First-principles data

At the r²SCAN+D3(BJ)-ATM level, the Pd7AlGe2 (100) surface (I4/mmm, no. 139) (6.0 Å film) shows a density of states within about 0.2 eV of the Fermi energy of 0.380 states/eV per atom.
At the DFT (PBEsol) level, VNiGe (P21/m) shows a density of states within about 0.2 eV of the Fermi energy of 0.594 states/eV per atom.
At the DFT (r2SCAN) level, a Ga_{Co} center in MnRhCoGe (F-43m, no. 216) (25% Ga) shows an a of 5.966 Å, a doped-site bond distance d_avg, averaged over the 8 nearest neighbours of 2.643 Å and a change in average atomic volume of 3.738 %.
At the r²SCAN+rVV10 level, a Cu_{Mn} center in FrMnF3 (Pm-3m, no. 221) (1 in 6) shows a M_tot per cell of 4 Bohr magnetons and a largest single-site spin moment (m_max) of 4.450 Bohr magnetons.
According to r²SCAN+D3(BJ), a nanosheet of ScBi2SbTe6 (Pm, no. 6) (1 layer) (remark: doubtful) has an electron effective mass m* of 0.28 m0.
At the hybrid DFT (HSE06) level, a neutral Cu_{i} center in In5N2PAs2 (Cm, no. 8) (30-atom cell, from the pure elements) (remark: doubtful: it includes the strain energy of another functional's geometry) shows an energy of formation of 0.54 eV.
According to HSE12s, the potassium hexafluorophosphate (11-20) surface (R-3, no. 148) (3.7 Å film) has an ionisation energy of 11.32 eV.
At the r²SCAN+D3(BJ) level, a Sb_{Ge} center in Sr3Ga2GeSi (C2, no. 5) (1 in 5) (remark: doubtful: it includes the strain energy of another functional's geometry) shows an energy of substitution of -0.45 eV.